Relaxed structures from a DFT study of Si on Al's site near the interface of amorphous Al2O3 on amorphous SiO2

They can include metastable forms and reference structures, such as a clean host or a free molecule. Learned potentials proposed many of the starting structures, and made any amorphous part.

A periodic cell (Al103O296Si71, net moment 1 μB), relaxed in HSE06:
470
Lattice="11 11 0 -11 11 0 0 0 24.3453" pbc="T T T"
Al 2.371 8.47 0.028
Al 5.338 12.031 0.115
Si -5.757 12.061 0.105
Al 2.484 13.952 0.139
Al 2.346 19.386 0.05
O 2.885 6.403 0.224
O 2.879 17.367 0.219
O 0.987 1.907 0.276
Si -3.869 7.395 0.268
Si 7.11 7.454 0.258
O -6.847 8.752 0.335
Si -2.102 5.142 0.429
O 4.172 8.763 0.35
O 1.023 12.999 0.37
Si -2.152 16.175 0.435
O 4.05 13.181 0.502
O -8.729 10.249 0.6
O 2.364 10.351 0.58
Al 5.998 15.81 0.598
Al -10.221 11.201 0.747
Al -5.062 15.861 0.661
Al -0.483 2.784 0.817
Al 0.86 11.258 0.751
Al -0.514 13.839 0.852
O -3.354 4.349 1.154
O -4.929 6.533 1.197
O 6.046 6.6 1.184
Al -1.152 7.745 1.245
O 9.444 12.516 1.193
O -1.613 12.586 1.175
O -3.404 15.379 1.171
Al -1.17 18.779 1.233
O -2.909 8.304 1.251
O 8.08 8.335 1.258
Al -7.261 10.041 1.572
Al 3.809 10.063 1.602
O -5.959 11.258 1.626
O 2.785 3.342 1.673
O -1.43 6.018 1.651
O 1.867 8.078 1.691
O 5.13 11.226 1.725
O -1.48 17.054 1.659
O 1.879 18.997 1.725
O 2.635 14.734 1.767
Al 2.412 6.429 1.942
Al 2.395 17.321 1.957
O 5.438 15.096 2.082
Al 4.158 13.956 2.18
O -5.603 15.344 2.249
Al -6.623 13.945 2.259
O -0.023 3.481 2.375
O -0.088 14.567 2.401
O -10.406 10.885 2.518
O 0.594 10.898 2.5
O -0.476 8.533 2.6
Al -2.519 12.306 2.576
Al 8.509 12.267 2.584
O -0.484 19.538 2.598
O -3.559 10.873 2.728
O 1.26 5.455 2.791
Al -3.59 9.114 2.827
O 7.482 10.848 2.789
Al -5.552 6.772 2.931
Al 7.403 9.106 2.852
Al 1.241 9.238 2.885
Al 1.245 20.213 2.872
Al -3.852 4.109 3.003
Al -0.615 5.092 2.963
Al 5.449 6.78 2.953
O -5.181 8.456 2.956
O 5.804 8.472 2.985
Al -0.678 16.173 2.998
O 1.184 16.548 2.956
Al 1.635 3.613 3.054
O -3.92 13.325 3.125
O 7.09 13.277 3.107
Al -3.859 15.177 3.053
O 3.685 6.503 3.217
O -7.935 9.918 3.175
O 3.055 9.924 3.178
Al -5.088 11.903 3.236
Al 1.513 14.703 3.196
O 3.701 17.433 3.195
Al 5.923 11.878 3.257
O 4.405 13 3.63
O -2.204 4.374 3.663
O -6.535 12.991 3.733
O -2.223 15.402 3.71
Al 0.319 0.901 3.936
O 1.669 1.999 3.932
O -4.622 5.598 3.927
Al 0.308 11.908 3.924
O 1.653 13.015 3.883
O -1.421 12.366 3.969
O 9.592 12.358 3.986
O -4.559 16.695 4.001
O -2.595 8.401 4.068
O 8.39 8.407 4.102
O 2.824 4.07 4.342
O -0.75 6.236 4.29
Al -0.79 7.972 4.324
O -0.837 17.292 4.334
Al -0.803 19.02 4.338
O 2.759 15.081 4.437
O 0.986 8.559 4.511
O 0.981 19.571 4.513
O -5.437 10.823 4.644
Al -7.131 10.305 4.686
Al 3.863 10.311 4.683
O 5.545 10.859 4.685
Al 3.073 5.74 4.778
Al 3.047 16.761 4.79
Al -7.843 13.349 5.004
Al 3.15 13.352 4.99
Al -1.828 5.176 5.316
Al -1.601 2.372 5.426
O -0.149 3.321 5.429
O 0.244 10.909 5.444
Al -1.603 13.388 5.412
O -0.124 14.303 5.414
Al -1.863 16.214 5.36
O -10.75 10.913 5.464
O -7.427 8.809 5.603
O 3.572 8.822 5.61
O -7.993 11.537 5.626
O 2.983 11.549 5.599
O 4.432 5.704 5.832
Al -4.756 5.934 5.758
Al -3.093 8.212 5.782
Al 7.904 8.242 5.82
O 4.424 16.716 5.824
Al -4.753 16.967 5.812
O -2.637 3.658 6.043
O -2.972 6.384 5.957
Al 1.892 8.329 5.958
Al 1.884 19.341 5.963
O 2.018 6.585 6.106
O -3.017 10.042 6.083
O 7.974 10.059 6.119
O -2.625 14.669 6.068
O -2.958 17.423 6.081
O 2.007 17.6 6.118
O -4.87 7.723 6.165
O 6.122 7.747 6.195
O -1.159 8.33 6.165
Al -4.49 11.035 6.198
Al 6.505 11.051 6.23
O -1.153 19.378 6.181
Al -1.308 10.445 6.424
Al 9.7 10.433 6.445
Al -9.404 11.158 6.594
Al 1.588 11.154 6.584
O -4.425 12.673 6.587
O 6.562 12.686 6.612
O -0.693 5.486 6.719
O -1.511 12.244 6.734
O -7.491 13.994 6.685
O 3.529 13.973 6.685
O -0.681 16.476 6.725
O 9.489 12.237 6.753
Al -6.255 8.525 6.876
Al 4.736 8.55 6.89
Al -0.03 3.927 7.035
Al -0.016 14.916 7.025
O -4.888 15.604 7.049
O 6.107 15.609 7.03
O -5.39 10.002 7.241
Al -3.884 14.169 7.16
Al 7.116 14.183 7.157
Al 4.348 4.553 7.282
O -9.302 9.517 7.347
O 1.697 9.514 7.341
O 5.595 10.021 7.266
Al 4.344 15.557 7.271
Al -1.18 6.912 7.604
Al -1.205 17.898 7.608
O 1.267 1.463 7.708
O 1.535 4.239 7.691
O 1.267 12.459 7.699
O 1.548 15.233 7.682
Al 1.841 5.947 7.826
Al 1.832 16.947 7.833
O -0.881 10.485 8.164
O 10.122 10.484 8.187
Al 2.521 13.815 8.248
Al -0.494 1.315 8.335
Al 2.508 2.819 8.252
O 3.537 5.869 8.335
Al -0.491 12.315 8.326
O 3.533 16.872 8.331
O -0.881 3.112 8.38
O 0.47 6.966 8.45
O -0.874 14.108 8.373
O -2.239 8.123 8.498
O -6.994 8.753 8.505
O 3.999 8.751 8.517
O 0.454 17.96 8.454
O -2.244 19.12 8.511
O -2.281 5.706 8.74
O -2.28 16.698 8.758
Al -8.561 9.383 9.008
Al 2.433 9.385 9.011
Al -5.291 9.61 8.985
Al 5.708 9.608 9.004
O -3.637 14.294 8.961
O 7.36 14.311 8.959
O -6.743 14.613 8.975
O 4.255 14.62 8.974
Al -2.07 9.716 9.206
Al 8.931 9.712 9.22
Al -2.023 4.059 9.342
O -3.682 10.392 9.312
O 7.317 10.386 9.328
Al -2.019 15.048 9.343
Al -3.25 7.008 9.402
Al -3.253 18.003 9.414
O -4.776 7.92 9.611
O 6.221 7.916 9.624
O -5.947 11.108 9.715
O 5.05 11.108 9.726
Al -5.167 14.65 9.838
Al 5.831 14.652 9.837
O 1.931 2.725 9.943
O 1.935 13.722 9.938
O -8.573 10.856 9.963
O 2.424 10.856 9.969
Al 3.712 5.332 10.129
Al 3.712 16.333 10.121
O -0.169 1.031 10.173
O 1.755 5.45 10.178
Al 0.682 6.875 10.232
O -0.171 12.029 10.164
O 1.751 16.449 10.173
Al 0.676 17.876 10.231
O 1.897 8.207 10.299
O 1.897 19.205 10.294
O -5.387 16.289 10.392
O 5.612 16.292 10.389
Al -4.338 11.637 10.514
Al 6.662 11.638 10.52
O -1.477 9.864 10.812
O 9.52 9.866 10.828
Al -9.423 12.234 10.811
Al 1.576 12.235 10.81
O -1.232 4.162 10.889
O -2.713 12.211 10.918
O 8.288 12.217 10.914
O -1.23 15.148 10.891
O -3.219 6.744 11.13
O 4.003 6.864 11.116
Al -6.982 10.821 11.106
Al 4.018 10.822 11.117
O -5.083 13.405 11.107
O 5.918 13.406 11.106
O -3.22 17.741 11.142
O 4.002 17.866 11.109
Al -5.143 6.969 11.206
Al 5.857 6.967 11.218
O -0.681 7.248 11.174
Si -1.351 11.408 11.189
Si 9.647 11.411 11.195
O -0.681 18.247 11.183
Al 1.522 3.953 11.279
Al 1.524 14.954 11.276
Si 2.929 7.973 11.615
Si 2.928 18.973 11.611
O 3.325 4.149 11.683
O 3.326 15.15 11.681
O -7.319 9.314 11.866
O 3.684 9.313 11.873
O -5.202 10.917 11.94
O 5.8 10.919 11.947
Si -1.945 7.071 12.139
O -7.927 11.966 12.068
O 3.072 11.964 12.078
Si -1.944 18.066 12.148
O 0.937 2.359 12.188
O -3.413 3.98 12.242
O 0.937 13.359 12.184
O -3.413 14.975 12.244
Si -1.832 4.288 12.386
Si -1.831 15.28 12.387
O 0.909 4.942 12.61
Si -4.569 13.955 12.603
Si 6.435 13.957 12.602
O 0.913 15.941 12.611
O -0.813 11.61 12.698
O 10.178 11.617 12.705
O 1.996 7.364 12.762
O -4.987 7.763 12.768
O 6.014 7.761 12.781
O 1.997 18.365 12.761
O -1.741 5.75 13.041
O -1.738 16.741 13.044
O -2.424 8.239 13.142
O -2.421 19.232 13.155
Si -0.223 2.001 13.304
Si 3.705 4.022 13.278
Si -0.22 12.996 13.301
O -5.692 14.861 13.333
O 5.309 14.859 13.333
Si 3.707 15.024 13.276
O -1.272 3.192 13.398
O -1.273 14.182 13.399
Si -4.916 11.238 13.499
Si 6.092 11.242 13.505
O -4.154 12.683 13.513
O 6.855 12.686 13.511
Si 1.646 5.976 13.565
Si 1.649 16.977 13.567
Si -7.766 12.098 13.7
Si 3.241 12.102 13.709
Si -3.925 8.404 13.784
Si 7.078 8.404 13.794
O 3.076 5.305 14.042
O -7.886 13.683 13.995
O 3.114 13.688 13.998
O 3.082 16.309 14.04
O -4.111 10.008 14.109
O 6.895 10.009 14.115
O -6.355 11.49 14.186
O 4.655 11.5 14.192
O -8.876 11.207 14.448
O 2.142 11.211 14.471
O 0.14 1.732 14.843
O 0.694 6.409 14.774
O 0.15 12.729 14.839
O 0.703 17.405 14.782
O -3.999 7.715 15.244
O 7.007 7.718 15.256
Si -9.94 11.643 15.588
Si 1.058 11.637 15.595
O 0.245 10.379 16.146
Si -0.012 6.528 16.2
Si -0.003 17.529 16.21
O 0.253 21.394 16.169
O -1.194 5.443 16.437
O -0.65 8 16.424
O -1.187 16.445 16.447
O -0.637 19.004 16.427
Si -4.153 7.833 16.839
O 1.806 12.332 16.819
O -9.156 12.358 16.778
Si 6.848 7.829 16.851
O 1.134 6.298 17.301
O -5.613 7.279 17.265
O 5.392 7.262 17.27
Si -0.311 9.342 17.251
O -3.916 9.409 17.28
O 7.069 9.405 17.299
O 1.14 17.29 17.314
Si -0.319 20.35 17.258
O -3.209 6.724 17.539
O -3.202 17.722 17.55
O -2.845 12.181 17.588
O 8.138 12.181 17.58
O 1.651 3.759 17.703
Si -2.168 5.518 17.737
O 1.695 14.755 17.69
Si -2.162 16.515 17.747
O -2.821 4.014 17.911
O -7.824 8.289 17.913
O 3.21 8.314 17.942
O -2.807 15.006 17.93
O -1.564 9.971 18.031
O 9.42 9.974 18.028
Si -3.045 10.58 18.048
Si 1.839 2.226 18.114
Si 7.939 10.586 18.056
Si 1.839 13.228 18.136
Si 1.834 5.25 18.282
O 3.397 5.679 18.304
Si -6.793 7.106 18.318
Si 4.209 7.093 18.32
Si 1.848 16.241 18.29
O 3.408 16.684 18.339
O 0.716 8.991 18.432
O 0.695 19.994 18.45
Si -3.006 13.516 18.566
Si 7.991 13.524 18.552
O -7.735 13.037 18.858
O 3.261 13.007 18.875
O -1.281 6.049 18.992
Si -8.802 9.002 18.97
Si 2.201 8.983 19.002
O -1.274 17.041 19.003
O -8.357 10.521 19.14
O 0.716 1.651 19.157
O 0.709 12.717 19.204
O -4.503 13.28 19.178
O 6.499 13.295 19.178
O 2.618 10.498 19.265
O -3.743 10.761 19.511
O 7.244 10.779 19.52
O 1.087 5.262 19.727
O 1.082 16.215 19.728
O -1.969 2.449 19.816
O 4.71 7.242 19.872
O -6.284 7.311 19.861
Si -7.699 11.779 19.877
Si 3.293 11.783 19.934
O -1.997 13.43 19.856
Si -4.697 11.944 20.095
Si 6.307 11.973 20.116
O -6.196 11.401 20.184
O 4.804 11.435 20.237
Si -0.364 5.745 20.292
Si -0.363 16.712 20.299
O 2.332 8.101 20.355
O 2.35 19.184 20.362
Si 0.76 1.363 20.77
Si 0.743 12.393 20.808
O -1.304 4.704 21.087
Si 3.658 7.511 21.082
Si -7.318 7.605 21.081
O -8.665 12.144 21.143
O -1.328 15.689 21.093
Si -1.414 3.126 21.193
O 2.325 12.201 21.192
Si -1.474 14.119 21.239
O -0.119 0.133 21.308
O -0.122 11.125 21.285
O -0.06 6.854 21.393
O -0.027 17.799 21.408
O 0.103 2.639 21.494
O -4.4 12.32 21.607
O 6.63 12.388 21.612
O 0.029 13.61 21.585
O 3.379 6.199 21.966
O -6.675 8.749 22.038
O 3.415 17.289 21.967
O 4.288 8.639 22.055
O -1.099 19.945 22.094
O -1.121 8.982 22.162
O -2.371 2.76 22.433
Si 10.034 10.48 22.541
O -2.487 13.792 22.46
Si -0.016 7.884 22.621
Si -0.947 10.524 22.558
Si -0.008 18.859 22.612
O 8.582 11.152 22.734
O -2.402 11.194 22.784
Si -3.361 12.477 22.8
Si 7.698 12.494 22.797
O 1.49 8.389 22.919
O 1.503 19.338 22.918
O 2.493 15.116 23.247
O 2.383 4.13 23.316
Si 5.042 9.184 23.341
O 5.112 10.755 23.348
Si 3.44 16.406 23.317
Si 3.378 5.372 23.355
Si -5.917 9.158 23.373
O -4.557 8.296 23.509
O 6.455 8.405 23.517
O -5.65 10.71 23.502
O 4.959 15.927 23.619
O -6.113 15.864 23.69
O -2.992 6.219 23.898
O -3.024 17.26 23.898
O -0.189 10.572 23.961
O -7.125 12.747 24.005
O -0.258 21.458 23.975
O -0.512 7.37 24.068
O -4.279 12.707 24.144
O 6.858 12.762 24.147
O -0.525 18.37 24.064
O -1.016 4.155 24.224
O -1.057 15.19 24.232
Al 2.514 2.756 24.323

A periodic cell (Al103O296Si71, charge -1), relaxed in HSE06:
470
Lattice="11 11 0 -11 11 0 0 0 24.3453" pbc="T T T"
Al 2.346 8.816 0.015
Al 2.489 2.509 0.06
Al 5.3 11.887 0.119
O -7.474 12.048 0.104
Al 2.546 13.969 0.097
O 0.837 1.931 0.249
Si 7.079 7.302 0.169
Si -5.705 12.038 0.205
Al 2.209 19.539 0.151
O 3.019 5.909 0.336
Si -3.977 7.563 0.343
O 4.169 8.683 0.318
O -7.115 9.224 0.305
O 1.056 13.038 0.31
O 2.963 17.415 0.298
Si -2.184 5.277 0.425
Si -2.157 16.113 0.424
O 2.363 10.462 0.509
O 4.106 13.149 0.49
Al -5.118 15.445 0.6
Al 0.872 11.299 0.723
Al 5.958 15.929 0.653
Al -0.55 2.896 0.78
O -5.79 13.691 0.785
Al -0.464 13.841 0.839
Al 0.191 0.334 0.861
O -9.322 10.213 0.871
O 6.067 6.45 1.097
O -1.453 1.46 1.225
O -3.395 4.431 1.16
Al -1.177 7.812 1.238
O 8.021 8.249 1.18
O -1.517 12.553 1.2
O -3.394 15.31 1.191
Al -1.211 18.752 1.169
O -4.991 6.637 1.274
O -2.918 8.391 1.307
Al -7.608 10.649 1.366
O 1.918 8.05 1.574
O -1.452 17.017 1.62
O 2.71 3.241 1.7
O -1.488 6.094 1.669
O 5.207 11.086 1.734
O -5.866 11.316 1.734
O 2.663 14.693 1.754
O 1.804 18.976 1.785
Al 2.406 6.384 1.864
Al 4.391 9.518 1.921
Al 2.422 17.38 1.996
O 5.42 15.128 2.106
Al 4.187 13.928 2.155
Al -6.676 14.11 2.325
O -0.097 3.532 2.363
O -0.048 14.598 2.376
O -5.647 15.53 2.36
O 0.657 10.9 2.494
O -0.586 19.623 2.496
O -0.407 8.538 2.57
Al 8.523 12.24 2.607
Al -2.486 12.344 2.576
O 5.686 8.453 2.698
Al 7.393 9.059 2.732
O -10.712 11.025 2.658
Al 1.189 20.413 2.693
O 1.227 5.476 2.783
Al 5.419 6.527 2.783
Al 1.335 9.23 2.808
O 7.517 10.805 2.776
O -3.502 10.923 2.813
Al -3.562 9.173 2.888
Al 1.582 3.639 3.04
Al -3.879 4.127 3.007
Al -0.654 5.155 2.952
Al -5.549 6.834 3.018
O 7.088 13.269 3.031
Al -0.626 16.201 2.988
O 1.245 16.542 3.014
O -5.099 8.472 3.15
O -8.029 10.224 3.053
O -3.901 13.379 3.114
Al -3.807 15.225 3.064
O 3.66 6.544 3.189
O 3.164 9.8 3.164
Al 5.936 11.862 3.23
Al 1.555 14.7 3.18
O 3.714 17.483 3.238
Al -5.055 11.94 3.26
O 4.426 12.965 3.61
O -2.237 4.424 3.677
O -6.518 13.06 3.711
O -2.168 15.42 3.715
Al 0.33 11.899 3.907
O 1.663 13.024 3.901
O 1.631 2.068 3.968
O -4.639 5.601 3.975
O 8.297 8.384 4.049
O -1.384 12.407 3.966
O -4.472 16.772 4.009
Al 0.23 1.036 4.062
O -2.515 8.463 4.087
O 9.477 12.424 4.073
Al -0.818 19.106 4.24
O 2.856 4.11 4.274
O -0.762 6.272 4.301
Al -0.74 8.016 4.309
O -0.842 17.369 4.285
O 2.815 15.077 4.423
O 0.937 19.713 4.395
O 1.034 8.592 4.473
Al -7.17 10.403 4.565
Al 3.075 5.783 4.742
Al 3.847 10.328 4.692
O 5.552 10.819 4.655
O -5.459 10.893 4.658
Al 3.029 16.774 4.767
Al -7.85 13.391 4.984
Al 3.165 13.364 4.984
Al -1.868 5.224 5.313
Al -1.843 16.276 5.335
O 0.247 10.92 5.445
Al -1.576 13.435 5.396
O -0.096 14.34 5.416
Al -1.69 2.376 5.533
O -0.171 3.214 5.503
O -7.451 8.894 5.487
O -10.789 11.004 5.543
O 3.574 8.846 5.635
O -7.998 11.598 5.611
O 2.983 11.563 5.601
O 4.439 5.732 5.8
Al -4.785 5.975 5.785
Al -3.091 8.252 5.773
Al 7.907 8.28 5.787
O 4.384 16.759 5.847
Al -4.743 17.015 5.801
Al 1.853 19.422 5.828
Al 1.89 8.354 5.947
O -2.982 6.434 5.993
O 1.979 17.677 6.05
O -2.67 3.718 6.082
O 2.013 6.605 6.082
O -3.026 10.073 6.094
O 7.965 10.085 6.102
O -2.602 14.719 6.064
O -2.928 17.472 6.116
O -1.166 19.446 6.12
O -4.888 7.767 6.155
O 6.126 7.787 6.181
O -1.125 8.358 6.175
Al -4.502 11.079 6.192
Al 6.502 11.071 6.208
Al -1.31 10.473 6.412
Al 9.691 10.443 6.47
O 6.547 12.727 6.528
Al -9.389 11.201 6.598
Al 1.581 11.174 6.587
O -4.414 12.717 6.59
O -0.699 5.486 6.699
O -1.503 12.279 6.717
O -7.508 14.049 6.666
O 3.519 13.989 6.693
O -0.654 16.522 6.693
Al -6.293 8.607 6.782
Al 4.744 8.581 6.896
O 9.394 12.237 6.851
Al -0.023 14.951 7.021
O -4.883 15.648 7.038
Al -0.05 3.928 7.056
Al -3.869 14.216 7.147
O 6.069 15.648 7.057
O -5.411 10.048 7.224
Al 7.063 14.214 7.161
Al 4.348 4.588 7.257
O -9.296 9.535 7.293
O 1.694 9.531 7.343
O 5.594 10.061 7.269
Al 4.304 15.597 7.278
Al -1.191 6.927 7.576
Al -1.234 17.919 7.578
O 1.27 1.484 7.736
O 1.516 4.26 7.7
O 1.261 12.481 7.7
O 1.541 15.281 7.672
Al 1.802 17.013 7.744
Al 1.829 5.966 7.792
Al 2.503 2.849 8.249
O -0.897 10.513 8.155
O 10.143 10.474 8.208
Al 2.499 13.849 8.248
O 3.523 5.891 8.317
Al -0.502 12.34 8.313
O 3.474 16.899 8.334
Al -0.502 1.32 8.356
O -0.889 3.123 8.409
O 0.461 6.967 8.44
O -7.01 8.758 8.441
O -0.874 14.138 8.369
O 0.434 17.982 8.441
O -2.244 8.127 8.491
O 4.006 8.777 8.525
O -2.251 19.143 8.498
O -2.296 5.707 8.734
O -2.271 16.719 8.756
Al -8.576 9.38 8.964
Al 2.429 9.397 9.009
Al -5.311 9.597 8.95
Al 5.71 9.634 9.006
O -3.636 14.33 8.953
O 7.322 14.312 8.96
O -6.749 14.639 8.961
O 4.22 14.649 8.983
Al -2.083 9.725 9.184
Al 8.931 9.726 9.227
Al -2.052 4.063 9.346
O -3.7 10.384 9.292
O 7.317 10.409 9.331
Al -2.017 15.07 9.344
Al -3.259 7.014 9.394
Al -3.25 18.022 9.41
O -4.79 7.92 9.606
O 6.224 7.937 9.624
O -5.965 11.088 9.703
O 5.048 11.133 9.729
Al -5.172 14.664 9.827
Al 5.796 14.664 9.848
O 1.934 2.737 9.948
O -8.587 10.847 9.946
O 1.91 13.743 9.939
O 2.416 10.868 9.966
Al 3.703 5.346 10.114
Al 3.666 16.349 10.118
O -0.176 1.035 10.188
O 1.753 5.459 10.194
Al 0.672 6.878 10.221
O -0.186 12.043 10.155
O 1.721 16.458 10.23
Al 0.659 17.884 10.215
O 1.887 8.214 10.293
O 1.884 19.214 10.274
O -5.393 16.303 10.384
O 5.586 16.301 10.397
Al -4.356 11.621 10.493
Al 6.658 11.655 10.528
O -1.489 9.868 10.793
O 9.498 9.874 10.843
Al -9.424 12.237 10.8
Al 1.561 12.248 10.8
O -1.265 4.166 10.895
O -2.732 12.209 10.89
O 8.283 12.234 10.925
O -1.225 15.158 10.893
O -3.226 6.748 11.124
O 3.998 6.878 11.102
Al -7.001 10.807 11.09
Al 4.008 10.834 11.113
O -5.096 13.404 11.085
O 5.909 13.415 11.116
O -3.226 17.753 11.139
O 3.982 17.88 11.099
Al -5.162 6.973 11.196
Al 5.852 6.975 11.214
O -0.684 7.25 11.178
Si -1.369 11.411 11.169
Si 9.637 11.419 11.206
O -0.69 18.254 11.188
Al 1.529 3.958 11.287
Al 1.503 14.962 11.299
Si 2.92 7.98 11.608
Si 2.9 18.978 11.602
O 3.332 4.157 11.68
O 3.313 15.147 11.689
O -7.352 9.318 11.881
O 3.672 9.323 11.867
O -5.213 10.906 11.925
O 5.796 10.918 11.948
O -7.928 11.971 12.047
Si -1.956 7.071 12.136
O 3.068 11.98 12.072
O 0.934 2.356 12.193
O 0.918 13.349 12.186
O -3.419 14.969 12.218
Si -1.954 18.07 12.154
O -3.424 3.983 12.277
Si -1.843 4.289 12.398
Si -1.84 15.28 12.384
O 0.916 4.938 12.626
Si -4.572 13.945 12.581
Si 6.425 13.954 12.617
O -0.844 11.608 12.684
O 10.165 11.62 12.715
O 0.907 15.911 12.671
O 1.97 18.355 12.748
O 2 7.366 12.764
O 6.001 7.746 12.791
O -5.006 7.756 12.763
O -1.744 5.755 13.044
O -1.752 16.739 13.044
O -2.444 8.23 13.149
O -2.44 19.221 13.176
Si -0.225 2 13.311
Si 3.711 4.022 13.273
Si -0.244 12.987 13.296
O -5.687 14.849 13.327
O 5.297 14.847 13.35
Si 3.697 15.027 13.281
O -1.267 3.198 13.407
O -1.296 14.175 13.395
Si -4.925 11.229 13.483
Si 6.077 11.235 13.508
O -4.154 12.671 13.488
O 6.847 12.676 13.518
Si 1.657 5.978 13.572
Si 1.655 16.975 13.583
Si -7.773 12.099 13.68
Si 3.226 12.112 13.703
Si -3.949 8.392 13.787
Si 7.056 8.39 13.815
O 3.092 5.309 14.04
O -7.89 13.683 13.982
O 3.094 13.694 14.004
O 3.1 16.325 14.041
O -4.13 9.998 14.105
O 6.868 9.998 14.125
O -6.361 11.494 14.169
O 4.638 11.504 14.188
O -8.885 11.202 14.418
O 2.124 11.216 14.456
O 0.128 1.71 14.849
O 0.719 6.41 14.792
O 0.116 12.711 14.835
O 0.744 17.408 14.822
O -4.048 7.699 15.246
O 6.972 7.714 15.283
Si -9.928 11.632 15.582
Si 1.046 11.637 15.589
Si -0.002 6.534 16.213
O 0.258 10.37 16.151
O 0.3 21.378 16.2
Si 0.072 17.509 16.267
O -0.655 8.002 16.422
O -1.164 5.43 16.452
O -1.107 16.419 16.506
O -0.574 18.979 16.479
O -9.12 12.378 16.736
Si -4.14 7.821 16.849
O 1.794 12.352 16.798
Si 6.86 7.803 16.887
O -3.866 9.402 17.248
O 1.128 6.333 17.335
Si -0.293 9.334 17.259
O 7.086 9.379 17.339
Si -0.277 20.337 17.296
O 5.427 7.214 17.353
O -5.578 7.299 17.366
O 1.231 17.263 17.353
O -3.182 6.704 17.514
O -3.148 17.705 17.541
O 1.589 3.772 17.627
O -2.829 12.177 17.587
O 8.164 12.154 17.556
Si -2.15 5.496 17.745
O 1.898 14.76 17.711
Si -2.112 16.501 17.782
O -2.795 3.987 17.902
O -7.812 8.279 17.963
O 3.257 8.299 18.014
O -1.534 9.976 18.05
O 9.445 9.956 18.036
Si -3.021 10.572 18.037
O -2.769 14.995 17.953
Si 1.809 2.251 18.068
Si 7.967 10.571 18.07
Si 1.935 13.218 18.126
Si 1.806 5.231 18.276
O 3.375 5.639 18.29
Si 4.215 7.037 18.376
Si -6.744 7.164 18.448
O 0.743 8.967 18.422
Si 1.942 16.235 18.355
Si 7.991 13.494 18.528
O 3.478 16.73 18.515
O 0.716 19.989 18.508
Si -2.963 13.503 18.583
O 3.357 12.866 18.802
O -7.777 13.127 18.851
O -1.294 6.022 19.024
Si -8.767 9.061 18.988
O -8.34 10.598 18.961
O 0.686 1.641 19.092
Si 2.199 8.915 19.062
O 6.475 13.265 19.092
O -1.25 17.025 19.055
O 0.803 12.775 19.218
O -4.448 13.281 19.228
O 2.588 10.418 19.425
O -3.754 10.734 19.481
O 7.3 10.799 19.542
O 1.049 5.169 19.715
O 1.099 16.133 19.741
O -2.017 2.39 19.828
Si -7.72 11.814 19.797
O -1.929 13.392 19.846
O 4.67 7.107 19.94
Si 3.349 11.722 19.947
O -6.231 7.489 19.964
O -6.219 11.438 20.094
Si -4.699 11.913 20.078
Si 6.316 11.982 20.091
O 4.857 11.334 20.213
Si -0.388 5.65 20.32
Si -0.324 16.661 20.337
O 2.275 7.949 20.363
O 2.431 19.398 20.448
Si 0.728 1.34 20.709
Si 0.848 12.41 20.812
O -1.387 4.627 21.082
Si 3.586 7.358 21.136
O -8.704 12.068 21.076
O -1.296 15.637 21.126
Si -1.428 3.044 21.203
Si -7.23 7.86 21.211
O 0.089 11.065 21.241
O 10.78 11.155 21.23
O 2.438 12.29 21.189
Si -1.451 14.063 21.257
O 0.13 2.648 21.425
O 0.079 17.74 21.431
O -0.027 6.682 21.476
O -4.451 12.163 21.629
O 6.566 12.548 21.56
O 0.046 13.549 21.623
O 3.287 6.05 22.01
O -0.954 8.923 22.043
O -1.059 19.891 21.962
O 4.206 8.539 22.053
O -6.596 9.067 22.096
O 3.502 17.519 22.076
Si 9.903 10.431 22.408
O -2.512 13.685 22.422
O -2.273 2.566 22.491
Si -0.804 10.459 22.462
O 8.381 10.98 22.468
O -2.282 11.091 22.52
Si 0.036 7.789 22.633
Si 0.034 18.863 22.582
Si -3.298 12.299 22.728
Si 7.637 12.387 22.743
O 1.508 19.408 22.941
O 1.54 8.259 22.968
O 2.771 3.719 23.236
Si 3.537 5.132 23.341
Si 5.039 9.079 23.29
O 5.151 10.649 23.284
O 2.573 15.205 23.257
O 6.433 8.269 23.431
Si 3.497 16.524 23.355
Si -5.971 9.659 23.492
O -5.866 15.893 23.479
O 5.015 16.008 23.612
O -4.713 8.589 23.75
O -2.949 17.189 23.835
O -3.113 6.372 23.946
O 10.459 10.511 23.894
O -0.178 10.556 23.928
O -0.512 18.395 24.023
O -0.586 7.368 24.057
O -4.11 12.277 24.121
O 6.868 12.569 24.142
O -1.128 4.256 24.204
O -1.072 15.133 24.196
